| Crystal | Space group | Case | Theory | Remark | Result | measured |
|---|---|---|---|---|---|---|
| CdCoOS | P4/nmm | - | HSE06 hybrid DFT | doubtful | ΔE_f -0.86 eV/atom | - |
| Ti3WZn2 | P4/mmm | - | PET-MAD-S 1.6 (machine-learned potential) | - | bulk modulus B 128 GPa | - |
| SrSiNb2O8 | C2/m | - | DFT (PBEsol) | - | S-wave velocity of the polycrystalline material 2.765 km s⁻¹; elastic-constant Debye temperature T_D 376.7 K | - |
| Hf2ZrS2Te3Se | Cm | - | rMS-RPBEl | doubtful: it includes the strain energy of another functional's geometry | ΔE_f -1.14 eV/atom | - |
| Cd2P3SbSi2 | C2 | - | HISS | - | calculated bandgap energy 1.74 eV | - |
| Ga5P3Sb2 | Imm2 | - | PET-OMAD-S (machine-learned potential) | without LO-TO splitting | top zone-centre optical mode 360 cm-1 | - |
| Sc2S3 | C2/m | -2.25% uniaxial strain along [010], other dimensions held | LDA (VWN) | - | calculated bandgap energy 0.95 eV | unstrained Sc2S3 (Fddd): band gap 2.8 eV |
| wolframite InO4Ta | P2/c | under uniaxial strain of -0.5% in the [010] direction | r2SCAN meta-GGA | - | calculated lowest direct bandgap 4.435 eV | - |
| CsBaCO3F | P-6m2 | - | DFT-LDA | doubtful: it includes the strain energy of another functional's geometry | ΔE_f -2.68 eV/atom | - |
| 2H-S2Ta | - | under uniaxial strain of +3% in the [11-20] direction | rVV10 | - | density of states N(E) averaged over approximately E_F ± 0.2 eV 0.840 states/eV per atom; strain energy 8.331 meV atom⁻¹; longitudinal stress in uniaxial tension (+) or compression (−) 4.426 GPa | - |
| NbPt2 | Immm | - | MS-PBEl | - | density of states N(E) averaged over approximately E_F ± 0.2 eV 0.504 states/eV per atom; mean Fermi speed 6.475 10⁵ m/s | - |
| B2MgS3Se | Cm | +0.75% equibiaxial strain in (100) | DFT (PBEsol) | - | strain energy 0.678 meV atom⁻¹; average in-plane normal stress (+ tensile, − compressive) 0.823 GPa | - |
| Sb3Se2 | R-3m | on the lattice of Sb3Te2 | WC | doubtful: it relaxed to a cell whose proportions differ from the given one's by over 8%; without LO-TO splitting | top zone-centre optical mode 167 cm-1 | - |
| ScCuSe2 | P-421m | - | r2SCAN meta-GGA | - | ρ_calc 5.462 g/cc; mean NN distance 2.542 Å; lattice parameter a 6.238 Å; c-axis length 4.164 Å; ⟨d⟩ from the Se site to its 5 NNs 2.626 Å | ScCuSe2 (trigonal, P-3): density 5.39 g/cm³ (X-ray) |
| L12 Fe3Ga | Pm-3m | +2% biaxial strain in the (001) plane, other dimensions held | HSE06 hybrid DFT | - | magnetization M 2.18 μ_B/atom | - |
| zinc-blende CuO | - | under uniaxial strain of +2.4% in the [110] direction | DFT (PBEsol) | - | lowest zone-centre optic mode frequency (negative when imaginary) 320.8 cm-1 | - |
| BaGa3In | I-4m2 | - | r2SCAN meta-GGA | - | ρ_calc 6.330 g/cc; mean NN distance 2.843 Å; lattice parameter a 4.679 Å; c-axis length 11.06 Å; ⟨d⟩ from the In site to its 4 NNs 2.769 Å | - |
| AgLaSn | P63mc | - | DFT (PBEsol) | - | density of states N(E) averaged over approximately E_F ± 0.2 eV 0.187 states/eV per atom | - |
| Hf6NiPt | Pm-3 | - | HSE06 hybrid DFT | - | calculated bandgap energy 0.00 eV | - |
| HfZnGa2 | P4/mmm | - | MS2 | - | density of states N(E) averaged over approximately E_F ± 0.2 eV 0.272 states/eV per atom; mean Fermi speed 8.346 10⁵ m/s | - |
| Sn2Ge3Si3 | Cmm2 | - | r2SCAN meta-GGA | - | S-wave velocity of the polycrystalline material 3.245 km s⁻¹; elastic-constant Debye temperature T_D 368.0 K | - |
| Ta2Mn | I4/mmm | - | r2SCAN meta-GGA | - | volume per atom 15.5 Å^3/atom | - |
| Al3AsP2 | P3m1 | external pressure of 1 GPa | PET-OMat-S (machine-learned potential) | - | average κ_L at 300 K 47.48 W/mK; phonon thermal conductivity perpendicular to the c-axis at 300 K 54.42 W/mK; κ_L along the c axis at 300 K 33.58 W/mK; κ_l,avg (300 K, no isotope scattering) 47.48 W/mK | - |
| SnSiO4 | Cmmm | +1% biaxial strain in the (010) plane | r2SCAN meta-GGA | - | lattice parameter a 6.317 Å; unit-cell edge length b 6.412 Å; c-axis length 2.980 Å; ρ_calc 5.800 g/cc; mean NN distance 1.850 Å; d_min(Si–first shell) 1.771 Å | - |
| Au2IrRu | I-4m2 | - | DFT-LDA | without LO-TO splitting | top zone-centre optical mode 204 cm-1 | - |
| AlN4Sc2Y | Cmmm | +3.6% biaxial strain parallel to (010), zero out-of-plane strain | r²SCANh | - | calculated lowest direct bandgap 1.365 eV | - |
| CaSbY | P4/nmm | - | DFT (PBEsol) | without LO-TO splitting | top zone-centre optical mode 187 cm-1 | - |
| AlGaNa2Se4 | I-42m | - | TM | doubtful | hole conductivity effective mass (directional harmonic mean) 0.636 m0 | - |
| CHf6NO | P312 | under uniaxial strain of -4.5% in the [1-100] direction | PET-OMAD-S (machine-learned potential) | - | lowest zone-centre optic mode frequency (negative when imaginary) 93.34 cm-1 | - |
| BaPb3Se4 | Cmmm | fixed BaPb3S4 cell | r2SCAN meta-GGA | - | calculated bandgap energy 0.86 eV | - |
| bct Si | I4/mmm | under uniaxial strain of +0.75% in the [001] direction | DFT (PBEsol) | doubtful: the gap is so narrow that the bands may be crossed or inverted | calculated bandgap energy 0.14 eV | unstrained Si (phase not stated): band gap 1.1 eV (indirect, bulk) |
| As3Cd2P | C2 | - | r2SCAN meta-GGA | - | volume per atom 24.6 Å^3/atom | - |